Relaxed structures from a DFT study of the reaction Ge-H* + AlMe2(OiPr) → Ge-Me* + AlHMe(OiPr) (ligand's swap with surface hydrogen) on Ge(100)-(2×1), with one H on each dimer atom

They can include metastable forms and reference structures, such as a clean host or a free molecule. Learned potentials proposed many of the starting structures, and made any amorphous part.

A slab (AlC5Ge56H37O), relaxed in r2SCAN+rVV10 with the first 32 atoms held:
100
Lattice="11.3135 0 0 0 11.3135 0 0 0 30" pbc="T T F"
H 3.677 0.849 6.007
H 9.331 0.846 6
H 4.808 1.98 6.007
H 10.467 1.982 6
H 0.846 3.674 6
H 6.505 3.677 6.007
H 1.982 4.811 6
H 7.637 4.808 6.007
H 3.674 6.503 6
H 9.334 6.505 6.007
H 4.811 7.639 6
H 10.465 7.637 6.007
H 0.849 9.334 6.007
H 6.503 9.331 6
H 1.98 10.465 6.007
H 7.639 10.467 6
Ge 2.828 0 6.937
Ge 8.485 0 6.937
Ge 0 2.828 6.937
Ge 5.657 2.828 6.937
Ge 2.828 5.657 6.937
Ge 8.485 5.657 6.937
Ge 0 8.485 6.937
Ge 5.657 8.485 6.937
Ge 1.414 1.414 8.352
Ge 7.071 1.414 8.352
Ge 4.243 4.243 8.352
Ge 9.899 4.243 8.352
Ge 1.414 7.071 8.352
Ge 7.071 7.071 8.352
Ge 4.243 9.899 8.352
Ge 9.899 9.899 8.352
Ge 11.29 0.022 9.757
Ge 2.807 2.85 9.758
Ge 8.507 2.807 9.756
Ge 0.021 5.635 9.759
Ge 5.635 5.68 9.757
Ge 2.851 8.464 9.756
Ge 8.462 8.507 9.759
Ge 5.679 11.29 9.758
Ge 4.244 1.413 11.084
Ge 7.071 4.242 11.081
Ge 9.897 7.071 11.086
Ge 1.417 9.901 11.079
Ge 9.896 1.414 11.251
Ge 1.415 4.243 11.253
Ge 4.245 7.075 11.253
Ge 7.069 9.897 11.257
Ge 2.829 -0.001 12.445
Ge 5.66 2.827 12.443
Ge 8.482 5.654 12.448
Ge 0.004 8.488 12.44
Ge 8.479 0.004 12.713
Ge -0.001 2.824 12.707
Ge 2.834 5.66 12.707
Ge 5.652 8.49 12.723
Ge 1.492 1.33 13.996
Ge 6.985 1.497 14.009
Ge 4.327 4.162 13.994
Ge 9.815 4.313 13.999
Ge 7.136 6.975 14.011
Ge 1.344 7.159 13.993
Ge 9.993 9.835 13.996
Ge 4.155 9.989 14.015
Ge 3.349 2.308 15.25
Ge 10.811 6.165 15.246
Ge 9.05 7.928 15.197
Ge 5.113 0.55 15.266
Ge 7.961 3.35 15.271
Ge 6.189 5.104 15.272
Ge 2.295 9.016 15.27
Ge 0.538 10.785 15.268
H 5.694 8.797 16.327
H 5.476 0.205 16.715
H 2.97 2.691 16.69
H 8.343 2.973 16.711
H 5.8 5.457 16.715
H 11.17 5.816 16.698
H 8.736 8.275 16.687
H 2.657 8.627 16.711
H 0.158 11.169 16.705
H 8.309 11.247 16.689
C 5.803 8.645 17.406
H 5.601 7.59 17.608
C 8.317 10.98 17.752
H 8.273 6.008 17.86
H 5.002 9.222 17.88
Al 7.562 9.207 18.061
H 9.349 11.048 18.103
H 7.744 0.443 18.27
C 8.587 5.916 18.904
H 9.674 6.028 18.944
H 8.326 4.912 19.247
O 8.278 8.27 19.298
H 6.831 6.852 19.694
C 7.924 6.983 19.763
C 8.332 6.862 21.221
H 9.413 6.987 21.314
H 8.055 5.887 21.628
H 7.847 7.638 21.814

A slab (AlC5Ge56H37O), relaxed in r2SCAN+rVV10 with the first 32 atoms held:
100
Lattice="11.3135 0 0 0 11.3135 0 0 0 30" pbc="T T F"
H 3.677 0.849 6.007
H 9.331 0.846 6
H 4.808 1.98 6.007
H 10.467 1.982 6
H 0.846 3.674 6
H 6.505 3.677 6.007
H 1.982 4.811 6
H 7.637 4.808 6.007
H 3.674 6.503 6
H 9.334 6.505 6.007
H 4.811 7.639 6
H 10.465 7.637 6.007
H 0.849 9.334 6.007
H 6.503 9.331 6
H 1.98 10.465 6.007
H 7.639 10.467 6
Ge 2.828 0 6.937
Ge 8.485 0 6.937
Ge 0 2.828 6.937
Ge 5.657 2.828 6.937
Ge 2.828 5.657 6.937
Ge 8.485 5.657 6.937
Ge 0 8.485 6.937
Ge 5.657 8.485 6.937
Ge 1.414 1.414 8.352
Ge 7.071 1.414 8.352
Ge 4.243 4.243 8.352
Ge 9.899 4.243 8.352
Ge 1.414 7.071 8.352
Ge 7.071 7.071 8.352
Ge 4.243 9.899 8.352
Ge 9.899 9.899 8.352
Ge 11.291 0.022 9.756
Ge 2.807 2.85 9.757
Ge 8.507 2.808 9.756
Ge 0.021 5.635 9.759
Ge 5.636 5.681 9.757
Ge 2.853 8.463 9.756
Ge 8.462 8.506 9.759
Ge 5.678 11.29 9.759
Ge 4.243 1.413 11.083
Ge 7.07 4.243 11.082
Ge 9.895 7.069 11.087
Ge 1.418 9.902 11.077
Ge 9.896 1.413 11.249
Ge 1.416 4.243 11.253
Ge 4.248 7.076 11.253
Ge 7.067 9.894 11.257
Ge 2.827 0.001 12.445
Ge 5.661 2.826 12.441
Ge 0.007 8.486 12.435
Ge 8.477 5.658 12.453
Ge 8.478 0.002 12.709
Ge 11.312 2.824 12.706
Ge 2.836 5.66 12.705
Ge 5.65 8.491 12.73
Ge 1.49 1.332 13.998
Ge 6.985 1.495 14.007
Ge 4.328 4.161 13.991
Ge 9.815 4.312 13.995
Ge 7.133 6.976 14.026
Ge 1.347 7.16 13.991
Ge 9.995 9.834 13.986
Ge 4.151 9.993 14.018
Ge 3.347 2.313 15.25
Ge 10.815 6.16 15.241
Ge 9.059 7.927 15.192
Ge 5.11 0.555 15.266
Ge 7.965 3.345 15.269
Ge 6.19 5.094 15.277
Ge 2.291 9.019 15.272
Ge 0.531 10.786 15.268
H 5.793 8.913 16.198
H 5.481 0.215 16.716
H 2.969 2.698 16.69
H 8.345 2.97 16.711
H 5.799 5.421 16.725
H 11.167 5.811 16.694
H 8.789 8.307 16.683
H 2.65 8.63 16.713
H 0.137 11.166 16.704
H 8.339 11.272 17.027
H 5.588 7.563 17.313
C 5.83 8.627 17.255
H 5.017 9.172 17.747
H 8.093 6.21 17.994
Al 7.559 9.07 18.061
C 8.259 10.892 18.052
H 9.251 10.958 18.506
H 7.605 0.274 18.587
H 10.374 6.363 18.98
C 8.226 6.527 19.048
O 8.29 7.937 19.117
H 9.555 4.863 19.457
C 9.54 5.952 19.55
H 6.106 6.426 19.472
H 6.979 4.918 19.794
C 7.041 6.008 19.849
H 9.681 6.217 20.6
H 7.149 6.298 20.896

A slab (AlC5Ge56H37O), relaxed in r2SCAN+rVV10 with the first 32 atoms held:
100
Lattice="11.3135 0 0 0 11.3135 0 0 0 30" pbc="T T F"
H 3.677 0.849 6.007
H 9.331 0.846 6
H 4.808 1.98 6.007
H 10.467 1.982 6
H 0.846 3.674 6
H 6.505 3.677 6.007
H 1.982 4.811 6
H 7.637 4.808 6.007
H 3.674 6.503 6
H 9.334 6.505 6.007
H 4.811 7.639 6
H 10.465 7.637 6.007
H 0.849 9.334 6.007
H 6.503 9.331 6
H 1.98 10.465 6.007
H 7.639 10.467 6
Ge 2.828 0 6.937
Ge 8.485 0 6.937
Ge 0 2.828 6.937
Ge 5.657 2.828 6.937
Ge 2.828 5.657 6.937
Ge 8.485 5.657 6.937
Ge 0 8.485 6.937
Ge 5.657 8.485 6.937
Ge 1.414 1.414 8.352
Ge 7.071 1.414 8.352
Ge 4.243 4.243 8.352
Ge 9.899 4.243 8.352
Ge 1.414 7.071 8.352
Ge 7.071 7.071 8.352
Ge 4.243 9.899 8.352
Ge 9.899 9.899 8.352
Ge 11.292 0.024 9.756
Ge 8.509 2.807 9.757
Ge 2.805 2.851 9.757
Ge 0.022 5.633 9.759
Ge 5.635 5.679 9.756
Ge 2.85 8.464 9.757
Ge 8.464 8.505 9.758
Ge 5.678 11.292 9.759
Ge 4.238 1.414 11.083
Ge 7.071 4.242 11.08
Ge 9.899 7.067 11.086
Ge 1.417 9.905 11.081
Ge 9.904 1.418 11.253
Ge 1.412 4.24 11.257
Ge 4.241 7.069 11.251
Ge 7.072 9.898 11.252
Ge 5.654 2.83 12.438
Ge 8.482 5.652 12.449
Ge 0.003 8.489 12.437
Ge 2.825 0.006 12.451
Ge 8.489 0.004 12.703
Ge 0.007 2.824 12.726
Ge 2.832 5.649 12.713
Ge 5.653 8.483 12.708
Ge 1.502 1.331 14.029
Ge 6.989 1.495 13.986
Ge 4.329 4.155 14.005
Ge 9.806 4.31 14.013
Ge 7.142 6.984 14
Ge 1.346 7.165 13.993
Ge 9.99 9.827 13.989
Ge 4.16 9.978 13.995
Ge 10.754 6.224 15.206
Ge 8.991 7.986 15.244
Ge 5.14 0.519 15.251
Ge 3.384 2.287 15.271
Ge 7.935 3.35 15.265
Ge 6.183 5.126 15.273
Ge 2.307 9.016 15.268
Ge 0.535 10.771 15.273
H 5.527 0.14 16.69
H 3.052 2.66 16.724
H 8.293 2.933 16.699
H 5.801 5.501 16.713
H 11.18 5.833 16.655
H 8.629 8.368 16.686
H 2.705 8.627 16.698
H 0.139 11.119 16.715
H 0.738 3.457 16.832
H 10.474 3.21 17.605
H 0.396 1.946 17.687
C 0.234 3.026 17.7
H 10.934 8.687 17.933
H 8.669 4.771 18.188
H 8.245 6.483 18.242
Al 10.791 6.203 18.617
H 1.171 8.133 18.576
C 8.893 5.721 18.682
C 0.088 8.055 18.694
C 0.767 3.641 18.988
O 0.689 5.046 18.952
H 1.832 3.381 19.078
H 8.575 5.608 19.725
H 11.149 8.505 19.66
H 10.278 3.311 20.127
C 0.034 3.093 20.203
H 0.158 2.011 20.283
H 0.417 3.555 21.114

A slab (AlC5Ge56H37O), relaxed in r2SCAN+rVV10 with the first 32 atoms held:
100
Lattice="11.3135 0 0 0 11.3135 0 0 0 30" pbc="T T F"
H 3.677 0.848 6.007
H 9.331 0.846 6
H 4.808 1.98 6.007
H 10.467 1.982 6
H 0.846 3.674 6
H 6.505 3.677 6.007
H 1.982 4.811 6
H 7.637 4.808 6.007
H 3.674 6.503 6
H 9.334 6.505 6.007
H 4.811 7.639 6
H 10.465 7.637 6.007
H 0.848 9.334 6.007
H 6.503 9.331 6
H 1.98 10.465 6.007
H 7.639 10.467 6
Ge 2.828 0 6.937
Ge 8.485 0 6.937
Ge 0 2.828 6.937
Ge 5.657 2.828 6.937
Ge 2.828 5.657 6.937
Ge 8.485 5.657 6.937
Ge 0 8.485 6.937
Ge 5.657 8.485 6.937
Ge 1.414 1.414 8.352
Ge 7.071 1.414 8.352
Ge 4.243 4.243 8.352
Ge 9.899 4.243 8.352
Ge 1.414 7.071 8.352
Ge 7.071 7.071 8.352
Ge 4.243 9.899 8.352
Ge 9.899 9.899 8.352
Ge 11.29 0.021 9.758
Ge 2.807 2.85 9.758
Ge 8.507 2.805 9.756
Ge 0.022 5.636 9.759
Ge 5.635 5.68 9.757
Ge 2.85 8.464 9.757
Ge 8.463 8.508 9.76
Ge 5.68 11.291 9.759
Ge 4.244 1.413 11.084
Ge 7.069 4.24 11.08
Ge 9.899 7.073 11.087
Ge 1.415 9.9 11.082
Ge 9.895 1.411 11.253
Ge 1.415 4.243 11.253
Ge 4.244 7.074 11.252
Ge 7.072 9.9 11.258
Ge 5.658 2.828 12.445
Ge 8.482 5.654 12.441
Ge 0.003 8.488 12.449
Ge 2.831 11.311 12.444
Ge 8.48 0.004 12.723
Ge 11.311 2.823 12.706
Ge 2.833 5.659 12.709
Ge 5.653 8.492 12.716
Ge 1.495 1.331 13.993
Ge 6.982 1.501 14.015
Ge 4.326 4.164 13.996
Ge 9.812 4.314 13.992
Ge 7.136 6.977 13.998
Ge 1.344 7.157 14
Ge 9.995 9.834 14.011
Ge 4.158 9.986 14.012
Ge 10.807 6.16 15.247
Ge 9.043 7.921 15.2
Ge 5.108 0.546 15.266
Ge 3.348 2.309 15.251
Ge 7.956 3.361 15.268
Ge 6.186 5.117 15.269
Ge 2.304 9.011 15.275
Ge 0.551 10.785 15.272
H 8.247 11.275 16.366
H 5.732 8.672 16.604
H 5.456 0.185 16.715
H 2.966 2.688 16.691
H 8.346 2.997 16.708
H 5.802 5.494 16.707
H 11.159 5.798 16.697
H 8.696 8.238 16.691
H 2.677 8.629 16.716
H 0.192 11.179 16.712
C 8.33 11.159 17.453
H 9.371 0.044 17.721
C 5.955 8.663 17.677
H 7.725 0.645 17.893
H 10.897 8.855 17.929
H 5.867 7.631 18.025
Al 7.724 9.397 18.057
H 5.162 9.241 18.163
H 10.843 7.314 18.801
C 10.963 8.393 18.919
H 0.646 8.593 19.319
O 8.599 8.638 19.313
C 9.878 8.935 19.839
H 10.002 10.027 19.916
H 9.869 7.254 21.179
C 9.979 8.339 21.233
H 10.942 8.572 21.69
H 9.187 8.731 21.87

A slab (CGe56H26), relaxed in r2SCAN+rVV10 with the first 32 atoms held:
83
Lattice="11.3135 0 0 0 11.3135 0 0 0 30" pbc="T T F"
H 3.677 0.849 6.007
H 9.331 0.846 6
H 4.808 1.98 6.007
H 10.467 1.982 6
H 0.846 3.674 6
H 6.505 3.677 6.007
H 1.982 4.811 6
H 7.637 4.808 6.007
H 3.674 6.503 6
H 9.334 6.505 6.007
H 4.811 7.639 6
H 10.465 7.637 6.007
H 0.849 9.334 6.007
H 6.503 9.331 6
H 1.98 10.465 6.007
H 7.639 10.467 6
Ge 2.828 0 6.937
Ge 8.485 0 6.937
Ge 0 2.828 6.937
Ge 5.657 2.828 6.937
Ge 2.828 5.657 6.937
Ge 8.485 5.657 6.937
Ge 0 8.485 6.937
Ge 5.657 8.485 6.937
Ge 1.414 1.414 8.352
Ge 7.071 1.414 8.352
Ge 4.243 4.243 8.352
Ge 9.899 4.243 8.352
Ge 1.414 7.071 8.352
Ge 7.071 7.071 8.352
Ge 4.243 9.899 8.352
Ge 9.899 9.899 8.352
Ge 11.291 0.022 9.757
Ge 8.507 2.807 9.757
Ge 2.806 2.851 9.758
Ge 0.022 5.634 9.757
Ge 5.635 5.679 9.758
Ge 2.85 8.463 9.757
Ge 8.463 8.507 9.758
Ge 5.679 11.291 9.757
Ge 4.243 1.414 11.082
Ge 7.073 4.245 11.084
Ge 9.9 7.071 11.082
Ge 1.413 9.898 11.083
Ge 9.9 1.415 11.252
Ge 1.415 4.243 11.254
Ge 4.242 7.071 11.253
Ge 7.071 9.899 11.254
Ge 2.829 -0.001 12.443
Ge 5.658 2.829 12.443
Ge 8.487 5.659 12.446
Ge 0 8.484 12.444
Ge 8.489 -0.001 12.711
Ge -0.001 2.829 12.713
Ge 2.828 5.658 12.713
Ge 5.659 8.482 12.713
Ge 1.497 1.331 14
Ge 6.991 1.497 13.999
Ge 4.326 4.16 14
Ge 9.82 4.328 14.004
Ge 7.162 6.995 14.004
Ge 1.33 7.152 14.003
Ge 9.975 9.808 14.001
Ge 4.16 9.98 13.999
Ge 5.126 0.532 15.256
Ge 3.36 2.297 15.259
Ge 7.955 3.361 15.259
Ge 6.19 5.128 15.256
Ge 10.776 6.197 15.262
Ge 9.007 7.966 15.293
Ge 2.296 9.017 15.258
Ge 0.528 10.78 15.254
H 5.503 0.155 16.701
H 2.986 2.671 16.704
H 8.329 2.984 16.703
H 5.811 5.497 16.702
H 11.16 5.813 16.704
H 2.673 8.644 16.703
H 0.158 11.16 16.7
C 8.517 8.472 17.129
H 7.711 9.206 17.097
H 9.38 8.908 17.631
H 8.182 7.594 17.681

A slab (CGe56H26), relaxed in r2SCAN+rVV10 with the first 32 atoms held:
83
Lattice="11.3135 0 0 0 11.3135 0 0 0 30" pbc="T T F"
H 3.677 0.848 6.007
H 9.331 0.846 6
H 4.808 1.98 6.007
H 10.467 1.982 6
H 0.846 3.674 6
H 6.505 3.677 6.007
H 1.982 4.811 6
H 7.637 4.808 6.007
H 3.674 6.503 6
H 9.334 6.505 6.007
H 4.811 7.639 6
H 10.465 7.637 6.007
H 0.848 9.334 6.007
H 6.503 9.331 6
H 1.98 10.465 6.007
H 7.639 10.467 6
Ge 2.828 0 6.937
Ge 8.485 0 6.937
Ge 0 2.828 6.937
Ge 5.657 2.828 6.937
Ge 2.828 5.657 6.937
Ge 8.485 5.657 6.937
Ge 0 8.485 6.937
Ge 5.657 8.485 6.937
Ge 1.414 1.414 8.352
Ge 7.071 1.414 8.352
Ge 4.243 4.243 8.352
Ge 9.899 4.243 8.352
Ge 1.414 7.071 8.352
Ge 7.071 7.071 8.352
Ge 4.243 9.899 8.352
Ge 9.899 9.899 8.352
Ge 11.291 0.022 9.758
Ge 8.507 2.807 9.758
Ge 2.806 2.851 9.757
Ge 0.022 5.635 9.758
Ge 5.635 5.679 9.758
Ge 2.85 8.463 9.758
Ge 8.463 8.507 9.758
Ge 5.679 11.291 9.758
Ge 4.243 1.414 11.082
Ge 7.072 4.244 11.083
Ge 9.9 7.071 11.082
Ge 1.413 9.898 11.083
Ge 9.899 1.415 11.253
Ge 1.414 4.242 11.254
Ge 4.242 7.071 11.253
Ge 7.071 9.899 11.254
Ge 2.828 -0.001 12.443
Ge 5.657 2.828 12.443
Ge 8.486 5.658 12.445
Ge -0.001 8.484 12.445
Ge 0 2.829 12.713
Ge 2.828 5.657 12.714
Ge 5.658 8.482 12.712
Ge 8.488 11.312 12.712
Ge 1.497 1.331 14
Ge 6.99 1.497 13.999
Ge 4.326 4.16 14
Ge 9.819 4.328 14.003
Ge 7.161 6.994 14.003
Ge 1.329 7.151 14.003
Ge 9.976 9.809 14.002
Ge 4.16 9.98 13.999
Ge 5.126 0.531 15.256
Ge 3.36 2.297 15.259
Ge 7.954 3.361 15.258
Ge 6.19 5.128 15.255
Ge 10.775 6.195 15.261
Ge 9.006 7.964 15.291
Ge 2.296 9.016 15.258
Ge 0.529 10.78 15.255
H 5.503 0.154 16.701
H 2.985 2.672 16.703
H 8.33 2.983 16.702
H 5.81 5.497 16.701
H 11.16 5.811 16.703
H 2.674 8.641 16.702
H 0.159 11.16 16.701
C 8.509 8.463 17.127
H 7.743 9.238 17.096
H 8.12 7.592 17.653
H 9.384 8.843 17.654

A slab (CGe56H26), relaxed in r2SCAN+rVV10 with the first 32 atoms held:
83
Lattice="11.3135 0 0 0 11.3135 0 0 0 30" pbc="T T F"
H 3.677 0.849 6.007
H 9.331 0.846 6
H 4.808 1.98 6.007
H 10.467 1.982 6
H 0.846 3.674 6
H 6.505 3.677 6.007
H 1.982 4.811 6
H 7.637 4.808 6.007
H 3.674 6.503 6
H 9.334 6.505 6.007
H 4.811 7.639 6
H 10.465 7.637 6.007
H 0.849 9.334 6.007
H 6.503 9.331 6
H 1.98 10.465 6.007
H 7.639 10.467 6
Ge 2.828 0 6.937
Ge 8.485 0 6.937
Ge 0 2.828 6.937
Ge 5.657 2.828 6.937
Ge 2.828 5.657 6.937
Ge 8.485 5.657 6.937
Ge 0 8.485 6.937
Ge 5.657 8.485 6.937
Ge 1.414 1.414 8.352
Ge 7.071 1.414 8.352
Ge 4.243 4.243 8.352
Ge 9.899 4.243 8.352
Ge 1.414 7.071 8.352
Ge 7.071 7.071 8.352
Ge 4.243 9.899 8.352
Ge 9.899 9.899 8.352
Ge 11.291 0.022 9.758
Ge 8.507 2.807 9.757
Ge 2.806 2.851 9.758
Ge 0.022 5.634 9.758
Ge 5.635 5.679 9.758
Ge 2.85 8.463 9.757
Ge 8.463 8.507 9.758
Ge 5.679 11.291 9.757
Ge 4.243 1.414 11.082
Ge 7.072 4.244 11.083
Ge 9.899 7.07 11.082
Ge 1.412 9.898 11.083
Ge 9.899 1.415 11.252
Ge 1.414 4.242 11.254
Ge 4.242 7.071 11.252
Ge 7.071 9.899 11.254
Ge 2.828 -0.001 12.443
Ge 5.657 2.828 12.443
Ge 8.486 5.658 12.445
Ge 11.312 8.484 12.446
Ge -0.001 2.828 12.713
Ge 2.828 5.657 12.713
Ge 5.658 8.482 12.712
Ge 8.488 11.312 12.712
Ge 1.497 1.331 14.001
Ge 6.99 1.496 13.999
Ge 4.326 4.16 14
Ge 9.819 4.327 14.003
Ge 7.161 6.994 14.003
Ge 1.329 7.151 14.003
Ge 9.975 9.809 14.003
Ge 4.159 9.98 13.999
Ge 5.125 0.531 15.257
Ge 3.36 2.297 15.259
Ge 7.953 3.36 15.259
Ge 6.19 5.128 15.255
Ge 10.774 6.195 15.261
Ge 9.005 7.964 15.291
Ge 2.295 9.016 15.258
Ge 0.528 10.78 15.255
H 5.501 0.155 16.702
H 2.985 2.671 16.704
H 8.327 2.982 16.703
H 5.81 5.498 16.701
H 11.159 5.81 16.703
H 2.673 8.642 16.703
H 0.159 11.16 16.701
C 8.509 8.46 17.128
H 7.743 9.236 17.099
H 8.119 7.588 17.652
H 9.385 8.838 17.656

A molecule (AlC4H11O), relaxed in r2SCAN+rVV10:
17
AlC4H11O
H 1.19 -2.415 -0.721
Al -0.028 -1.816 0.1
C -1.307 -2.867 1.103
H -0.847 -3.283 2.004
H -1.674 -3.721 0.527
H -2.168 -2.276 1.42
C 1.194 1.742 0.603
C 0.555 0.903 -0.49
C -0.355 1.732 -1.38
O -0.207 -0.133 0.107
H 1.794 2.547 0.175
H 1.842 1.126 1.23
H 0.42 2.18 1.235
H 1.352 0.464 -1.11
H -0.798 1.112 -2.161
H -1.161 2.163 -0.784
H 0.2 2.543 -1.857
